Calculations on the etch step (*Si)2(*SiCl)GeCl + Cl(g) → Ge-Cl-Si, with the radical bridging the two atoms whose bond has parted (Cl• breaking the Ge-Si dimer bond, from the Ge side; Ge in place of the reacting Si atom) on Si(100)-(2×1) passivated with one Cl per dimer atom (two per dimer) (1.18 nm² cell) with r2SCAN+rVV10 (remark: not checked against measurements; without the halogen atom's spin-orbit coupling) yield an E$_{ads}$ before reaction (negative = bound) of -0.36 eV.

With r2SCAN+rVV10, we obtain for the reaction O-H* + BBr3 → O-BBr2* + HBr (first ligand exchange) on low-cristobalite SiO$_{2}$(101) with 4.9 single silanol groups per square nanometre (1.63 nm² cell) (remark: not checked against measurements) an E$_{ads}$ before reaction (negative = bound) of -0.81 eV, a reaction energy with both reactants and products at infinite separation of -0.73 eV, an overall reaction energy at the best site found, separated reactants to separated products of -0.80 eV, an E(adsorbed products) − E(separated reactants), before desorption of -1.15 eV and an energy required to desorb the gaseous product of 0.42 eV.

With HSE06-D3(BJ)//r2SCAN+rVV10, we obtain for the reaction BH3(g) → BH2* + H* (dissociative adsorption) at the two atoms of one dimer (bare Ge and bare Ge) on H-terminated Ge(001)-(2×1) except at the reaction site (2.56 nm² cell) (remark: not checked against measurements) an E$_{ads}$ before reaction (negative = bound) of -1.55 eV.

Calculations on the etch step HCl(g) → Cl (on 1 Si) + H (on 1 N) (HCl splitting its H-Cl bond, starting over Si and N) on clean (10$\bar{1}$0) face of beta-Si$_{3}$N$_{4}$ (1.32 nm² cell) with RPBE//r2SCAN+rVV10 (remark: not checked against measurements) yield an adsorption energy E$_{ads}$ before reaction (negative = exothermic) of -0.28 eV.

With r2SCAN+rVV10, we obtain for the etch step HBr(g) → Br (on 3 Au) + H (on 1 Au) (HBr breaking its H-Br bond) on uncovered Au(111) surface (1.16 nm² cell) (remark: not checked against measurements) an E$_{ads}$ before reaction (negative = bound) of -0.33 eV and a reaction energy from the separated reactants to the product of -0.54 eV.

With r2SCAN+rVV10, we obtain for the reaction NH3(g) + H* → NH2* + H2(g) (exchange with a surface group; the molecule's H atom bonds to the surface group's H atom, and the rest of the molecule stays on the surface) at a surface Ga atom on otherwise clean GaN(10$\bar{1}$0) surface (1.32 nm² cell) (remark: not checked against measurements) an E$_{ads}$ before reaction (negative = bound) of -1.73 eV, a reaction energy with both reactants and products at infinite separation of -0.26 eV, an E(adsorbed products) − E(separated reactants), before desorption of -0.41 eV and an energy required to desorb the gaseous product of 0.15 eV.

With ωB97M-V//r2SCAN+rVV10, we obtain for the reaction OH* + EtSH → SEt* + H2O (surface group's replacement) on hydroxylated MgO(111) with 13.1 bridging OH per nm² (0.91 nm² cell) (remark: not checked against measurements) an E$_{ads}$ before reaction (negative = bound) of -0.42 eV.

With HSE06-D3(BJ)//r2SCAN+rVV10, we obtain for the reaction NH3(g) → NH2* + H* (dissociative adsorption; NH2 goes to the Si atom and H to the Ge atom) at neighbouring atoms of two dimers in one row (bare Si and bare Ge) on clean Si(001)-2×1 (2.36 nm² cell) (remark: not checked against measurements; the adsorbed state is at another site) an E$_{ads}$ before reaction (negative = bound) of -1.68 eV.

With r2SCAN+rVV10, we obtain for the reaction N-H* + TiCl4 → N-TiCl3* + HCl (first ligand exchange) on AlN(10-10), with one NH2 on each top Al and one H on each top N (0.93 nm² cell) (remark: not checked against measurements) an E$_{ads}$ before reaction (negative = bound) of -1.65 eV.

With ωB97M-V//r2SCAN+rVV10, we obtain for the ligand transfer F* + BCl3 → Cl* + BFCl2, which hands Cl to a top In atom (originally bonded to 3 O and 3 F) on fluorinated (111) surface of cubic bixbyite In$_{2}$O$_{3}$, 3.4 F atoms/nm² (1.78 nm² cell) (remark: not checked against measurements) an E$_{ads}$ before reaction (negative = bound) of -1.85 eV, an energy of the separated products relative to the separated reactants of -1.04 eV, an energy of the adsorbed products relative to the separated reactants, before desorption of -1.27 eV and an E$_{des}$(product) of 0.23 eV.

Calculations on the etch step SF6(g) → 2 F (each on 2 Hf) + SF4 (on 1 O) (SF6 breaking its S-F bond) on HfO$_{2}$(001) (monoclinic phase, bare surface) (1.06 nm² cell) with HSE06-D3(BJ)//r2SCAN+rVV10 (remark: not checked against measurements; the surface is metastable, as it has a lower form) yield an E$_{ads}$ before reaction (negative = bound) of -0.34 eV and a reaction energy from the separated reactants to the product of -3.54 eV.

With HSE06-D3(BJ)//r2SCAN+rVV10, we obtain for the reaction O-H* + SiH2(NHtBu)2 → O-SiH2(NHtBu)* + tBuNH2 (first ligand exchange) on hydroxyl-terminated α-Al$_{2}$O$_{3}$(0001), 15.3 bridging OH per nm² (1.37 nm² cell) (remark: not checked against measurements) an E$_{ads}$ before reaction (negative = bound) of -1.21 eV, a reaction energy with both reactants and products at infinite separation of -0.82 eV, an overall reaction energy at the best site found, separated reactants to separated products of -1.17 eV, an E(adsorbed products) − E(separated reactants), before desorption of -1.50 eV and an energy required to desorb the gaseous product of 0.67 eV.